At the rev-vdW-DF2//r2SCAN+rVV10 level, the reaction O-H* + HfCl4 → O-HfCl3* + HCl at a full inhibitor layer of acetylacetone (enol) (bound by Hacac + OH* → C5H7O2* + H2O; 2.8 per nm²) on Cu₂O(100) surface bearing 5.6 bridging OH groups per nm², representing the native oxide of copper (1.43 nm² cell) (remark: not checked against measurements) shows a transition-state energy (relative to the separated reactants) of 0.88 eV, an activation barrier (from the adsorbed state) of 1.18 eV, a shift of the transition-state energy by the inhibitor (inhibited less uninhibited surface, each at its best site) of 1.40 eV, a reaction energy (from the separated reactants to the adsorbed products) of 0.74 eV and a reaction energy (from the separated reactants to the separated products) of 0.27 eV. At the rev-vdW-DF2//r2SCAN+rVV10 level, the reaction O-[C3H9Si]* + Hf(NMe2)4 → O-Hf(NMe2)3* + [C3H9Si]NMe2 (Hf(NMe2)4 = tetrakis(dimethylamido)hafnium) at a full inhibitor layer of (dimethylamino)trimethylsilane (bound by SiMe3(NMe2) + H* → SiC3H9* + C2H7N; 2.7 per nm²) on amorphous Al2O3 with 7.2 OH per nm² (1.11 nm² cell) (remark: not checked against measurements; from a constrained structure, not a true saddle; one patch of a glass that a learned potential made; the slab has a lower form; the true top may be higher) shows a transition-state energy (relative to the separated reactants) of 1.63 eV and an activation barrier (from the adsorbed state) of 2.32 eV. At the rev-vdW-DF2//r2SCAN+rVV10 level, the reaction Ru(tmm)(CO)3 → Ru(tmm)(CO)2* + CO* (Ru(tmm)(CO)3 = tricarbonyl(trimethylenemethane)ruthenium) at a full inhibitor layer of butyltrihydroxysilane (bound by Si(nBu)(OH)3 → SiC4H11O3* + ½ H2; 5.6 per nm²), less one molecule per cell, on clean (100)-oriented TiN surface (1.78 nm² cell) (remark: not checked against measurements; from a constrained structure, not a true saddle) shows a transition-state energy (relative to the separated reactants) of 6.81 eV, an activation barrier (from the adsorbed state) of 7.36 eV and a shift of the transition-state energy by the inhibitor (inhibited less uninhibited surface, each at its best site) of 7.11 eV. At the rev-vdW-DF2//r2SCAN+rVV10 level, the reaction [CH3O3S]* + Hf(NMe2)4 → NMe2* + [CH3O3S]Hf(NMe2)3* (Hf(NMe2)4 = tetrakis(dimethylamido)hafnium) at a full inhibitor layer of methanesulfonic acid (bound by MeSO3H → CH3SO3* + ½ H2; 6.1 per nm²) on bare W(110) (1.48 nm² cell) (remark: not checked against measurements; an inhibitor lifts off the surface, over an unknown barrier; from a constrained structure, not a true saddle; includes a rearrangement of the surface) shows a transition-state energy (relative to the separated reactants) of 6.49 eV and an activation barrier (from the adsorbed state) of 7.14 eV. At the HSE06-D3(BJ)//r2SCAN+rVV10 level, the reaction [C6H5S]* + HfCp(NMe2)3 → NMe2* + [C6H5S]Hf(C5H5)(NMe2)2 (HfCp(NMe2)3 = (cyclopentadienyl)tris(dimethylamido)hafnium) at a full inhibitor layer of benzenethiol (bound by PhSH + NH2* → C6H5S* + NH3; 3.4 per nm²) on a-Si₃N₄ with an areal density of 4.3 per nm² for NH₂ and 4.3 per nm² for NH (1.16 nm² cell) (remark: not checked against measurements; from a constrained structure, not a true saddle; its edge-sharing tetrahedra may be unusually reactive; one patch of a glass that a learned potential made; the slab has a lower form) shows a transition-state energy (relative to the separated reactants) of 5.06 eV and an activation barrier (from the adsorbed state) of 5.84 eV. At the r2SCAN+rVV10 level, the reaction Si-O + HF → Si-F + H-O of one molecule with one Si-O bond in a-SiO_x with x = 1.75 (simulation cell: Si₄₀O₇₀) (at one 1.62 Å bond picked as typical, with the attacked Si bonded to 4 O, and the leaving O to 2 Si at an angle of 135° to the bond) (remark: barely checked against measurements; the glass is a bond-switching model; probably about 0.2 eV too low, to judge by coupled cluster on molecules; the attacked bond doesn't fully break; a higher saddle may lie on the way) shows a transition-state energy (relative to the free gas and the empty glass) of 0.98 eV and an activation barrier (from the molecule's lowest state beside the bond) of 1.48 eV. At the ωB97M-V//r2SCAN+rVV10 level, the reaction O-H* + Ru(cymene)(chd) → O-Ru(cymene)(chd·H)* (Ru(cymene)(chd) = (1,3-cyclohexadiene)(p-cymene)ruthenium) at a full inhibitor layer of acetic acid (bound by AcOH + OH* → C2H3O2* + H2O; 0.7 per nm²) on methylated a-SiO₂ representing SiOCH, with surface densities of 2.8 nm⁻² for Si-CH₃ and 1.4 nm⁻² for OH (1.45 nm² cell) (remark: not checked against measurements; from a constrained structure, not a true saddle; one patch of a glass that a learned potential made; the slab may have a lower form) shows a transition-state energy (relative to the separated reactants) of 1.20 eV, an activation barrier (from the adsorbed state) of 2.09 eV and a shift of the transition-state energy by the inhibitor (inhibited less uninhibited surface, each at its best site) of 1.29 eV. At the r2SCAN+rVV10 level, the reaction Si-O + H2O → Si-OH + H-O of one molecule with one Si-O bond in hydrogen-free a-SiOC containing 9 at.% carbon (Si₄₂C₁₀O₆₄ cell) (at one 1.61 Å bond picked as typical, with the attacked Si bonded to 4 O, and the leaving O to 2 Si at an angle of 129° to the bond) (remark: barely checked against measurements; the glass is a bond-switching model; probably about 0.2 eV too low, to judge by coupled cluster on molecules; the attacked bond doesn't fully break) shows a transition-state energy (relative to the free gas and the empty glass) of 1.29 eV and an activation barrier (from the molecule's lowest state beside the bond) of 1.76 eV. At the rev-vdW-DF2 on r2SCAN+rVV10 geometries level, the reaction Si-O + H2O → Si-OH + H-O of one molecule with one Si-O bond in organosilicate glass (SiCOH) with 25% of the bridging O atoms replaced by CH₂ (Si₃₂C₁₆O₄₈H₃₂ supercell) (at one 1.63 Å bond picked for a low transition state, with the attacked Si bonded to 3 O and 1 C, and the leaving O to 2 Si at an angle of 138° to the bond) (remark: barely checked against measurements; the glass is a bond-switching model; probably about 0.2 eV too low, to judge by coupled cluster on molecules; the highest of 2 saddles) shows a transition-state energy (relative to the free gas and the empty glass) of 0.76 eV and an activation barrier (from the molecule's lowest state beside the bond) of 1.26 eV. According to r2SCAN+rVV10, the reaction Hf(OtBu)4 → Hf(OtBu)3* + OtBu* (Hf(OtBu)4 = tetrakis(tert-butoxo)hafnium) at a full inhibitor layer of acetylacetone (enol) (bound by Hacac → C5H7O2* + ½ H2; 2.5 per nm²), less one molecule per cell, on clean (0001) surface of ruthenium (1.57 nm² cell) (remark: not checked against measurements; from a constrained structure, not a true saddle) has a transition-state energy (relative to the separated reactants) of -0.08 eV, an activation barrier (from the adsorbed state) of 1.20 eV and a shift of the transition-state energy by the inhibitor (inhibited less uninhibited surface, each at its best site) of 2.36 eV. At the rev-vdW-DF2//r2SCAN+rVV10 level, the reaction [CH3S]* + Hf(NMe2)4 → NMe2* + [CH3S]Hf(NMe2)3 (Hf(NMe2)4 = tetrakis(dimethylamido)hafnium) at a full inhibitor layer of methanethiol (bound by MeSH → CH3S* + ½ H2; 6.1 per nm²), less one molecule per cell, on clean (111) surface of copper (1.48 nm² cell) (remark: not checked against measurements) shows a transition-state energy (relative to the separated reactants) of 0.29 eV, an activation barrier (from the adsorbed state) of 0.62 eV, a reaction energy (from the separated reactants to the adsorbed products) of 0.00 eV and a reaction energy (from the separated reactants to the separated products) of 1.04 eV. According to rev-vdW-DF2//r2SCAN+rVV10, the reaction O-H* + Ru(EtCp)2 → O-Ru(EtCp)* + EtCpH (Ru(EtCp)2 = bis(ethylcyclopentadienyl)ruthenium) at a full inhibitor layer of trimethoxy(propyl)silane (bound by Si(nPr)(OMe)3 + H* → SiC5H13O2* + CH4O; 2.3 per nm²), less one molecule per cell, on hydroxylated monoclinic ZrO₂(-111) facet bearing 4.5 bridging OH groups per square nanometer (1.33 nm² cell) (remark: not checked against measurements) has a transition-state energy (relative to the separated reactants) of 2.02 eV, an activation barrier (from the adsorbed state) of 3.04 eV, a shift of the transition-state energy by the inhibitor (inhibited less uninhibited surface, each at its best site) of 1.13 eV, a reaction energy (from the separated reactants to the adsorbed products) of 1.47 eV and a reaction energy (from the separated reactants to the separated products) of 0.99 eV. According to r2SCAN+rVV10, the reaction AsH2C(CH3)3(g) → AsHC(CH3)3* + H* (dissociative adsorption) at the two atoms of the upper terrace's last dimer (bare Si and bare Si) on clean Si(001)-(2×1) with rebonded SB steps (4.73 nm² cell) (remark: this method missed its lab check on barriers; a bare dimer is flat rather than buckled in some state; the steps were kept buckled, though a level form with spins is lower in some methods) has a transition-state energy (relative to the separated reactants) of -0.79 eV. At the r2SCAN+rVV10 level, the reaction O-[C5H13O2Si]* + MoO2Cl2 → O-MoO2Cl* + [C5H13O2Si]Cl* at a full inhibitor layer of trimethoxy(propyl)silane (bound by Si(nPr)(OMe)3 + H* → SiC5H13O2* + CH4O; 2.5 per nm²), less one molecule per cell, on non-crystalline HfO₂ with 6.7 surface OH groups per square nanometer (1.19 nm² cell) (remark: not checked against measurements; one patch of a glass that a learned potential made) shows a transition-state energy (relative to the separated reactants) of -0.07 eV, an activation barrier (from the adsorbed state) of 1.45 eV and a reaction energy (from the separated reactants to the adsorbed products) of -0.91 eV. According to PBE0-D3(BJ) on r2SCAN+rVV10 geometries, the reaction Si-O + HF → Si-F + H-O of one molecule with one Si-O bond in borophosphosilicate glass (BPSG) with 3 B and 2 P atoms per 14 Si atoms (Si₂₈B₆P₄O₇₅ cell) (at one 1.61 Å bond picked for a low product, with the attacked Si bonded to 4 O, and the leaving O to 1 B and 1 Si at an angle of 130° to the bond) (remark: barely checked against measurements; the glass is a bond-switching model; probably about 0.2 eV too low, to judge by coupled cluster on molecules) has a transition-state energy (relative to the free gas and the empty glass) of 1.29 eV and an activation barrier (from the molecule's lowest state beside the bond) of 1.46 eV. According to RPBE//r2SCAN+rVV10, the reaction Ta(NMe2)5 → TaC8H24N4* + C2H6N* (Ta(NMe2)5 = pentakis(dimethylamido)tantalum) on clean (110) surface of molybdenum (1.12 nm² cell) (remark: r2SCAN+rVV10 missed its lab check on barriers; the saddle may be that of another motion) has a transition-state energy (relative to the separated reactants) of 1.98 eV. According to r2SCAN on r2SCAN+rVV10 geometries, the reaction Si-CH3 + H2 → Si-H + CH4 of one molecule with one Si-CH3 bond in a-SiC:H with 42 at.% H (modeled as Si₄₀C₄₄H₆₀) (lowest found in a search over such bonds) (remark: barely checked against measurements; the glass is a bond-switching model; probably about 0.2 eV too low, to judge by coupled cluster on molecules) has a transition-state energy (relative to the free gas and the empty glass) of 2.68 eV. According to r2SCAN+rVV10, the reaction Si-N + HCl → Si-Cl + H-N of one molecule with one Si-N bond in amorphous SiOCN (hydrogen content 11 at.%, cell composition Si₄₀O₄₀N₁₈C₁₀H₁₄) (at one 1.69 Å bond picked for a low transition state, with the attacked Si bonded to 2 O and 2 N, and the leaving N to 1 H and 2 Si at angles of 117° and 135° to the bond) (remark: barely checked against measurements; the glass is a bond-switching model; probably about 0.2 eV too low, to judge by coupled cluster on molecules; the highest of 2 saddles; the attacked bond doesn't fully break; a higher saddle may lie on the way) has a transition-state energy (relative to the free gas and the empty glass) of 0.24 eV and an activation barrier (from the molecule's lowest state beside the bond) of 0.80 eV. According to optB88-vdW//r2SCAN+rVV10, the reaction MoO2(acac)2 → MoO2(acac)* + acac* (MoO2(acac)2 = bis(acetylacetonato)dioxomolybdenum) on non-crystalline TiO₂ with 4.1 surface OH groups per square nanometer (1.46 nm² cell) (remark: r2SCAN+rVV10 missed its lab check on barriers; a higher saddle may lie on the way; an unconfirmed saddle; one patch of a glass that a learned potential made) has a transition-state energy (relative to the separated reactants) of -1.16 eV.